AlN(10-10) with one OH on each top Al and one H on each top N, after 2.2 OH per nm² are replaced by Br, reaction OH(surface) + 1/2 Br2(g) → Br(surface) + 1/2 O2(g) + 1/2 H2(g), surface area of 0.93 nm² per cell by rev-vdW-DF2//r²SCAN+rVV10 (remark: not checked against measurements; the starting surface has a lower form) => mean reaction energy (from zero up to this coverage) 1.87 eV
clean InP(110) surface after uptake of 16.3 O atoms/nm², reaction 1/2 O2(g) → O(surface), surface area of 1.47 nm² per cell by rev-vdW-DF2//r²SCAN+rVV10 (remark: r2SCAN+rVV10 missed its lab check on metals; a rebuilt layer, which a real surface needn't reach) => mean reaction energy (from zero up to this coverage) -2.93 eV, mean reaction energy (from 12.2 per nm² up to this coverage) -2.80 eV
initially bare Ge(100), with buckled dimers (p(2×2)), after adsorbing 0.8 S per nm², reaction H2S(g) → S(surface) + H2(g), 1.28 nm² cell by (RPA+rSE)@PBEsol//r²SCAN+rVV10 (remark: r2SCAN+rVV10 missed its lab check on metals) => mean reaction energy (from zero up to this coverage) -0.85 eV
F/Ru(10-10) with 17.4 F atoms nm⁻² adsorbed on the originally clean surface, reaction F(g) → F(surface), surface area of 0.92 nm² per cell by rev-vdW-DF2//r²SCAN+rVV10 (remark: r2SCAN+rVV10 missed its lab check; a rebuilt layer, which a real surface needn't reach; its electronic state is in doubt; r2SCAN+rVV10's magnetism here may be an artefact) => mean reaction energy (from zero up to this coverage) -3.93 eV
clean ZrN(100) surface after uptake of 2.4 I atoms/nm², reaction I(g) → I(surface), surface area of 0.84 nm² per cell by RPBE//r²SCAN+rVV10 (remark: not checked against measurements) => mean reaction energy (from zero up to this coverage) -2.95 eV
rutile SnO2 with 4.7 substitutions per nm² (2 F for one O) on its originally clean (110) facet, reaction O(surface) + F2(g) → 2 F(surface) + 1/2 O2(g), surface area of 1.29 nm² per cell by r²SCAN+rVV10 (remark: not checked against measurements; sensitive to the slab's thickness) => mean reaction energy (from zero up to this coverage) -4.99 eV
Cl/Co(0001) with 1.6 Cl atoms nm⁻² adsorbed on the originally clean surface, reaction HCl(g) → Cl(surface) + 1/2 H2(g), surface area of 0.63 nm² per cell by rev-vdW-DF2//r²SCAN+rVV10 (remark: r2SCAN+rVV10 missed its lab check) => mean reaction energy (from zero up to this coverage) -1.50 eV
initially unpassivated cubic TaN(100) with hydrogen adsorbed to an areal density of 5.2 atoms/nm², reaction 1/2 H2(g) → H(surface), surface area of 0.77 nm² per cell by RPBE//r²SCAN+rVV10 (remark: not checked against measurements; r2SCAN+rVV10's magnetism here may be an artefact; the slab may be too thin; the starting surface has a lower form) => mean reaction energy (from zero up to this coverage) -0.20 eV, mean reaction energy (from 2.6 per nm² up to this coverage) -0.16 eV
F/Cu(100) with 3.9 F atoms nm⁻² adsorbed on the originally clean surface, reaction HF(g) → F(surface) + 1/2 H2(g), surface area of 1.01 nm² per cell by rev-vdW-DF2//r²SCAN+rVV10 (remark: r2SCAN+rVV10 missed its lab check) => mean reaction energy (from zero up to this coverage) -0.25 eV
rearranged form of hydroxylated tetragonal SrTiO3(001), SrO-ended, with OH that bridge two Sr and lattice OH, after replacing 0.8 OH per nm² by F, reaction OH(surface) + HF(g) → F(surface) + H2O(g), 1.21 nm² cell by (RPA+rSE)@PBEsol//r²SCAN+rVV10 (remark: not checked against measurements; rSE may overbind here) => mean reaction energy (from zero up to this coverage) -0.82 eV
clean GaN(10-10) surface after uptake of 8.1 Cl atoms/nm², reaction 1/2 Cl2(g) → Cl(surface), surface area of 0.99 nm² per cell by r²SCAN+rVV10 (remark: not checked against measurements; a rebuilt layer, which a real surface needn't reach) => mean reaction energy (from zero up to this coverage) -1.68 eV, mean reaction energy (from 6.1 per nm² up to this coverage) -1.82 eV
clean GaAs(110) surface after uptake of 5.9 Br atoms/nm², reaction Br(g) → Br(surface), surface area of 1.35 nm² per cell by HSE06//r²SCAN+rVV10 (remark: r2SCAN+rVV10 missed its lab check on metals; a rebuilt layer, which a real surface needn't reach) => mean reaction energy (from zero up to this coverage) -2.60 eV
initially bare monoclinic WO3(001), after replacing 5.5 O per nm² by 2 F each, reaction O(surface) + 2 HF(g) → 2 F(surface) + H2O(g), 1.08 nm² cell by HSE06//r²SCAN+rVV10 (remark: not checked against measurements; a rebuilt layer, which a real surface needn't reach) => mean reaction energy (from zero up to this coverage) -0.41 eV, mean reaction energy (from 3.7 per nm² up to this coverage) -0.13 eV
β-Si3N4(10-10) with 4.5 NH2 and 4.5 NH per nm², after replacing 0.8 NH2 per nm² by Cl, reaction NH2(surface) + HCl(g) → Cl(surface) + NH3(g), 1.32 nm² cell by r²SCAN+rVV10 (remark: not checked against measurements) => mean reaction energy (from zero up to this coverage) -0.37 eV
initially bare rutile GeO2(110), after replacing 5.6 O per nm² by S, reaction O(surface) + H2S(g) → S(surface) + H2O(g), surface area of 1.07 nm² per cell by RPBE//r²SCAN+rVV10 (remark: not checked against measurements; a rebuilt layer, which a real surface needn't reach; sensitive to the slab's thickness) => mean reaction energy (from zero up to this coverage) 0.01 eV, mean reaction energy (from 3.7 per nm² up to this coverage) -0.03 eV
diamond(100)-(2×1), with one H on each dimer atom, after replacing 1.0 H per nm² by F, reaction H(surface) + 1/2 F2(g) → F(surface) + 1/2 H2(g), 1.01 nm² cell by r²SCAN+rVV10 (remark: this method missed its lab check on metals) => mean reaction energy (from zero up to this coverage) -2.17 eV
clean NiAl(110) surface after uptake of 4.3 N atoms/nm², reaction 1/2 N2(g) → N(surface), surface area of 0.92 nm² per cell by r²SCAN+rVV10 (remark: this method missed its lab check; a rebuilt layer, which a real surface needn't reach) => mean reaction energy (from zero up to this coverage) -0.37 eV, mean reaction energy (from 1.1 per nm² up to this coverage) -0.32 eV
clean 4H-SiC(11-20) after uptake of 3.7 HBr/nm², reaction HBr(g) → HBr(surface, split or whole), surface area of 1.07 nm² per cell by rev-vdW-DF2//r²SCAN+rVV10 (remark: r2SCAN+rVV10 missed its lab check on metals) => mean reaction energy (from zero up to this coverage) -3.36 eV, mean reaction energy (from 0.9 per nm² up to this coverage) -3.40 eV
F/Pd(111) with 15.3 F atoms nm⁻² adsorbed on the originally clean surface, reaction F(g) → F(surface), surface area of 0.79 nm² per cell by rev-vdW-DF2//r²SCAN+rVV10 (remark: r2SCAN+rVV10 missed its lab check; a rebuilt layer, which a real surface needn't reach; its electronic state is in doubt; r2SCAN+rVV10's magnetism here may be an artefact) => mean reaction energy (from zero up to this coverage) -3.13 eV
initially bare Ag(100), after adsorbing 3.0 O per nm², reaction O(g) → O(surface), 1.33 nm² cell by rev-vdW-DF2//r²SCAN+rVV10 (remark: r2SCAN+rVV10 missed its lab check) => mean reaction energy (from zero up to this coverage) -3.90 eV
initially clean NiSi(010) (Pnma setting, b the shortest axis) after adsorption of 21.3 O/nm², reaction O(g) → O(surface), surface area of 1.13 nm² per cell by r²SCAN+rVV10 (remark: not checked against measurements; a rebuilt layer, which a real surface needn't reach; the starting surface has a lower form) => mean reaction energy (from zero up to this coverage) -6.86 eV
rearranged form of bare monoclinic ZrO2(001), after replacing 11.2 O per nm² by 2 F each, reaction O(surface) + F2(g) → 2 F(surface) + 1/2 O2(g), 1.07 nm² cell by r²SCAN+rVV10 (remark: not checked against measurements; a rebuilt layer, which a real surface needn't reach) => mean reaction energy (from zero up to this coverage) -5.16 eV
initially bare Mo(100), after adsorbing 1.3 H per nm², reaction 1/2 H2(g) → H(surface), 0.79 nm² cell by RPBE//r²SCAN+rVV10 (remark: r2SCAN+rVV10 missed its lab check; r2SCAN+rVV10's magnetism here may be an artefact) => mean reaction energy (from zero up to this coverage) -0.63 eV
Si(110), with one H on each top Si atom, after replacing 4.8 H per nm² by I, reaction H(surface) + 1/2 I2(g) → I(surface) + 1/2 H2(g), 1.25 nm² cell by RPBE//r²SCAN+rVV10 (remark: r2SCAN+rVV10 missed its lab check on metals) => mean reaction energy (from zero up to this coverage) -0.36 eV